{"formula": "(111)-oriented CoSi2 with a bare surface ending in the atomic planes Si, Co, Si", "case": "surface Co atom (bonded to 6 Si, and to C and Al of the adsorbate; level with the adsorbate-free surface's top heavy atom) beside intact adsorbed AlEt3, coverage 0.91 per nm²", "xc": "r2SCAN+rVV10", "remark": "at best metastable, as a reacted form is lower", "minimum Co–Si bond length [Å]": 2.25, "longest Co–Si bond length [Å]": 2.52, "length of the Co-C bond to the adsorbed species [Å]": 2.17, "length of the Co-Al bond to the adsorbed species [Å]": 2.57}